Simulation summary

r²SCAN gives AgAl3Cu in P3m1, No. 156 a lowest optical phonon at the zone centre (negative if imaginary) of 95.81 cm⁻¹.